Calculated properties

AsGaIn≡As• defect near the interface of Al2O3 on As-ended In0.5Ga0.5As(001), 1.4 Å into the In0.5Ga0.5As from interface 2, the lower As-terminated (001) face of In0.5Ga0.5As against Al2O3, total charge 0, reaction: As• + H2 → As-H + H by r2SCAN (remark: one path at one site in one model; a route with other bond changes is lower; the released atom ends up bonded, not free; the end was held apart, and is no minimum; a doubtful saddle; no saddle lies above both ends; only H's modes are counted; not checked against measurements) -> zero-point correction to the forward barrier (with hydrogen) 0.023 eV, zero-point correction to the forward barrier (with deuterium) 0.017 eV, zero-point correction to the reverse barrier (with hydrogen) 0.000 eV, zero-point correction to the reverse barrier (with deuterium) 0.000 eV, zero-point correction to the reaction energy (with hydrogen) 0.023 eV, zero-point correction to the reaction energy (with deuterium) 0.017 eV
bare TiN(100), reaction MoCl5 → MoCl4* + Cl* at a full inhibitor layer of thiophene (bound by thiophene → C4H3S* + ½ H2; 3.9 per nm²), less one molecule per cell,, 1.78 nm² cell, gas at 10 Pa by transition-state theory on r2SCAN+rVV10 (remark: not checked against measurements; its electronic state is in doubt; with estimated vibrations) -> log10 of the forward rate per site in s⁻¹, ignoring the reverse reaction (400 °C) 4.1
the reaction RhF* + H* → Rh* + HF* on Si-terminated MnP-type RhSi(011) (axes b < a < c) by harmonic transition-state theory on r2SCAN+rVV10//rev-vdW-DF2 (remark: the same calculation in rev-vdW-DF2 missed its lab check on barriers; the saddle is only one stage's, and another may be higher; the barrier may be far too high, as the path may not begin at the reactant's lowest pose; the path may not begin at the reactant's pose; DFT didn't follow the whole path) -> log10 of the backward rate constant in s⁻¹ (300 °C, per site at unit coverages) 11.0
Ru solute at the Σ9 (114)[1-10] STGB in bcc Mo, on Mo sites, solute coverage 4.75 atoms/nm² by r2SCAN + Landauer transport (remark: this method missed its lab check on pure metals' clean boundaries; may not be converged) -> specific resistance added to the clean boundary's -0.045 fΩ m², specific resistance 0.845 fΩ m², mean electron reflection probability 51.0 %, Landauer conductance per area 0.6030 ×10¹⁵ S/m²
H2O adsorbed on ethylbenzene-precovered Ru(0001) (1.3 PhEt/nm²), 1.59 nm² cell, PhEt: ethylbenzene by r2SCAN+rVV10//rev-vdW-DF2 (remark: the same calculation in rev-vdW-DF2 missed its lab check on clean surfaces; the clean surface's cell may differ in width) -> change in adsorption energy from the clean surface (positive if weaker) 0.08 eV
HfO2 in the tetragonal P42/nmc structure with Y replacing 6.25% of the cations, charge-balanced by vacancies on 1.56% of the O sites, coherent with the (001) plane of the polar phase at -1% biaxial strain, in its own most stable orientation, one SQS supercell (Hf30Y2O63) by r2SCAN+rVV10 -> effective coordination number of Y 7.7, mean bond length of Y 2.306 Å, effective coordination number of Hf 6.6, mean bond length of Hf 2.134 Å, effective coordination number of O 3.4, mean bond length of O 2.142 Å
the gas-phase dissociative ionization e⁻ + SiHMe2Cl → SiHMe2 + Cl⁺ + 2 e⁻ by ωB97M-V//ωB97X-D3(BJ) (remark: not checked against measurements) -> thermochemical threshold energy at 0 K 18.01 eV
Si(110) covered with adsorbed H, band of the Si-H stretch of SiH bonded to Ge and two Si (one mode per cell) at the reacting site after the step H* + H* → H2(g) (at two bonded surface atoms (Ge-H and Ge-H)), A_cell = 1.3 nm² by r2SCAN+rVV10 (remark: not checked against measurements; this method's intensities are noisy on Si and Ge, and weak ones by twofold or more; the product may have lower forms) -> infrared intensity (per cell, field normal to the surface) 11 km/mol
amorphous indium gallium zinc oxide with an atomic ratio of In:Ga:Zn = 1:4:1, In atom (bonded to 6 O; to 5 O without the defect; 2.86 Å from the defect) at interstitial H (charge -1; as a hydroxyl; nearest metals Ga at 2.6 Å, In at 2.7 Å, In at 2.8 Å, In at 2.9 Å and Zn at 2.9 Å) by r2SCAN (remark: not checked against measurements; a learned potential made the glass; metals trap two of the electrons, and in HSE06 such forms are almost never as stable as charge +1; includes a lasting rearrangement of the glass; without the cell's charged background, about 0.2 eV higher per unit of positive charge; with the core hole its sign may differ) -> initial-state In 1s binding-energy shift (relative to its element's mean in the defect-free film) -0.29 eV, initial-state In 1s binding-energy shift (relative to the same atom without the defect) -0.65 eV
non-crystalline SiO2 carrying 4.1 OH per nm² of surface, Si atom (in ClHSi; bonded to H and Cl, and to 2 O of the surface) of the adsorbed product of the step O-H* + O-SiHCl2* → (O)2SiHCl* + HCl (earlier: SiHCl3 binds at O-H and loses Cl as HCl), adsorbed at a surface density of 0.69 × 10¹⁴ per cm² by r2SCAN ΔSCF on r2SCAN+rVV10 geometries (remark: its lab check passed, but had no case like this; one small patch, and a learned potential made the glass; the surface is metastable, as it has a lower form; the product may have lower forms) -> core-level Si 2p3/2 binding energy (from the vacuum level of the adsorbate-free surface, calibrated to one measured line) 108.73 eV, core-level Si 2p3/2 binding-energy shift (relative to the substrate's own line) -0.13 eV, initial-state part of the Si 2p3/2 shift (relative to the substrate's own line) -0.12 eV, final-state (screening) part of the Si 2p3/2 shift (relative to the substrate's own line) -0.01 eV
gaseous WO(NH2)2⁺, doublet, cation of: diamidooxotungsten by ωB97X-D3(BJ) -> W-O distance 1.662 Å, W-N distance (center to ligand) 1.899 Å, N-W-N angle 129 degrees, N-W-O angle 116 degrees
gaseous MoHCl4, name: tetrachlorohydridomolybdenum by binary-encounter-Bethe (BEB) theory on Hartree-Fock orbitals with an ωB97M-V threshold (remark: not checked against measurements; Hartree-Fock's electronic state may differ from DFT's) -> electron-impact ionization rate coefficient (Maxwellian electrons, kT = 2 eV) 2.4e-16 m³/s, electron-impact ionization rate coefficient (Maxwellian electrons, kT = 3 eV) 2.4e-15 m³/s, electron-impact ionization rate coefficient (Maxwellian electrons, kT = 5 eV) 1.8e-14 m³/s, electron-impact ionization rate coefficient (Maxwellian electrons, kT = 10 eV) 1.1e-13 m³/s